Simulation summary

Compound  Case  Method  Remark  Result
antimony cluster (n = 3) on a monolayer MoS₂ support  lowest-energy geometry found, no chemical reaction with the support  DFT-PBEsol  the same calculation in r2SCAN+rVV10 missed its lab check  per-atom dissociation energy of the supported cluster into isolated adatoms 1.72 eV; adatom detachment energy (one atom, final state an isolated adatom) 2.43 eV; per-atom atomization energy of the supported cluster, to free atoms and the bare surface 2.19 eV
methylated a-SiO₂ (SiOCH model) with 2.8 Si-CH₃ and 1.4 OH per nm²  bis(ethylcyclopentadienyl)ruthenium adsorbed on a full inhibitor layer of acetic acid (bound by AcOH + OH* → C2H3O2* + H2O; 0.7 per nm²), 1.45 nm² surface unit cell  transition-state theory on r2SCAN+rVV10  not checked against measurements; one patch of a glass that a learned potential made; the slab may have a lower form; with estimated vibrations  Arrhenius parameter Ea of molecular desorption at 250 °C 0.58 eV; log₁₀ of the Arrhenius prefactor for desorption of the intact molecule, in s⁻¹, at 250 °C 18.2; log10[k_des,mol (s⁻¹)] at 150 °C 11.4; log10[k_des,mol (s⁻¹)] at 250 °C 12.7
scission by HF(aq) with H₃PO₄(aq) of the Si–N bond in the Si(NH₂)₃-N(SiH₃)₂ cluster model of SiN_x  extra explicit H2O: 3, etchant: 1 mol/L, preassociated, mechanism: associative  LC-ωPBE-D3(BJ)/SMD//B3LYP-D4  this method missed its lab check; probably overstates the barrier, as another protonated group would leave first; ωB97M-V's Si-N barriers are far below those from measured etch rates  activation free energy at 25 °C (largest rise from the reactants or any earlier minimum, on or off the pathway) 131.6 kJ/mol; log₁₀(k_TST/s⁻¹) per bond (25 °C, [preassociated etchant] = 1 M) -10.3
water-mediated B–F bond cleavage in aqueous [B(OH)F₂–F]⁻  3 further explicit waters, in pure water, dissociative path  r2SCAN-D4/SMD//B3LYP-D4  this method missed its lab check; rough, as its top isn't a saddle  ΔG‡ at 25 °C (maximum rise in G from the reactants or any prior minimum) 81.0 kJ/mol; log10 k (Eyring, per bond, k in s⁻¹, 25 °C, pure water) -1.4
adsorbed CHCHCH on the Si-terminated (011) facet of IrSi (axes chosen so that b < a < c)  -  optB88-vdW//rev-vdW-DF2  the same calculation in rev-vdW-DF2 missed its lab check  formation energy with CH₄(g) and H₂(g) as reference states 2.97 eV
gas-phase reaction Fe(cod)(CO)3 → Fe(CO)3 + cod  cod: 1,5-cyclooctadiene  CCSD(T)//PBE0-D3(BJ)  not checked against measurements; a large T1 diagnostic  bond strength as the dissociation enthalpy at T = 298 K 277.7 kJ/mol
gas-phase addition of HCl to MoO₂Br₂ to form MoO(OH)Br₂Cl  -  CCSD(T)//ωB97X-D3(BJ)  not checked against measurements  reaction enthalpy ΔHr (298 K) 24.9 kJ/mol
intact O₂ molecule in the interstitial space of amorphous In–Ga–Zn oxide (In/Ga/Zn = 1/3/6)  site bordering a void, geometry at charge 0: spin-triplet O₂, one O without metal bonds, the other with d(O–Zn) = 2.43 Å  DFT-HSE06  a learned potential made the glass; not checked against measurements, and a related check on crystals missed; one site in one model  correlation energy U 0.18 eV
Si₀.₅Ge₀.₅(100)-(2×1) slab with one H adsorbed on each atom of the surface dimers  reaction Ge-H* + SiH4 → Ge-SiH3* + H2, 1.22 nm² surface unit cell, gas-phase pressure of 10 Pa  transition-state theory on optB88-vdW//r2SCAN+rVV10  not checked against measurements; one random arrangement of the alloy  log10[k_des(product) (s⁻¹)] at 250 °C 12.5
a-InZnO (In:Zn = 1:3)  Zn atom (neighbours O at 1.94, 1.96 and 1.98 Å; nearest metal Zn at 2.93 Å; 1.8 Å from the defect) with the most spin in its sphere at an O vacancy (charge +1; the missing O was bonded to 1 In and 3 Zn; nearest metals Zn at 1.8 Å, Zn at 2.0 Å, Zn at 2.4 Å, In at 2.6 Å and Zn at 3.1 Å)  HSE06 on r2SCAN geometries  not checked against measurements; a learned potential made the glass; it may ionize in a larger cell; the isotropic part lacks core polarization; this form is never the stable one in HSE06  a_iso(⁶⁷Zn) 205 MHz; smallest-magnitude principal component of the zinc-67 hyperfine interaction 196 MHz; intermediate-magnitude principal value of the ⁶⁷Zn hyperfine tensor 198 MHz; ⁶⁷Zn hyperfine principal value (largest in magnitude) 219 MHz
P21/c monoclinic phase of HfO₂ with Al dopants at 6.25% of cation sites and charge-neutralizing O vacancies at 1.56% of sites  σ = 0, single SQS configuration, Hf₃₀Al₂O₆₃  r2SCAN+rVV10  -  mean Born charge of aluminum 3.31 e; mean Born charge of hafnium 5.08 e; mean Born charge of oxygen -2.52 e
NH₃ on (111)-oriented iridium with a preadsorbed MeCp density of 1.2 × 10¹⁴ cm⁻²  1.61 nm² surface supercell  rev-vdW-DF2  this method missed its lab check on clean surfaces; the clean surface's cell may differ in width  E_ads − E_ads(clean surface), positive if weaker 0.23 eV
low-density amorphous InGaZnO₄ (5.53 g/cm³)  O atom (bonded to 2 In and 1 Ga; 3.20 Å from the defect) at an O vacancy (charge 0; the missing O was bonded to 2 In, 1 Ga and 1 Zn; nearest metals Zn at 1.5 Å, Ga at 1.6 Å, In at 2.3 Å, In at 2.6 Å and Zn at 3.8 Å)  HSE06 on r2SCAN geometries  such values missed their lab check; a learned potential made the glass  nuclear quadrupole coupling constant C_Q of ¹⁷O 3.54 MHz
amorphous In-Ga-Zn-O (In:Ga:Zn = 4:2:3)  In atom (bonded to 5 O; to 6 O without the defect; 2.90 Å from the defect) at an O vacancy holding two H (charge +2; as one H on metal and a hydroxyl; the missing O was bonded to 3 In and 1 Zn; nearest metals In at 2.0 Å, Zn at 2.1 Å, In at 2.3 Å, In at 2.7 Å and Ga at 3.1 Å)  LAK on r2SCAN geometries  such values missed their lab check, which had only other elements; a learned potential made the glass  C_Q(¹¹⁵In) 213 MHz
L12 Ga₃Lu  structure optimized with r2SCAN  DFT-PBEsol  -  average Fermi velocity 9.89 ×10⁵ m/s
clean Pt(111) surface  reaction AcOH → C2H3O2* + H* (by C-H scission; AcOH = acetic acid), 1.07 nm² surface unit cell, gas-phase pressure of 10 Pa  transition-state theory on rev-vdW-DF2//r2SCAN+rVV10  this method missed its lab check on sticking probabilities; assumes that the H is carried off; its electronic state is in doubt; with estimated vibrations  lg(r_net / s⁻¹) per site, competing pathways excluded, T = 150 °C -3.8; lg(r_net / s⁻¹) per site, competing pathways excluded, T = 250 °C -3.1; lg(r_net / s⁻¹) per site, competing pathways excluded, T = 350 °C -2.5; lg(r_net / s⁻¹) per site, competing pathways excluded, T = 450 °C -2.1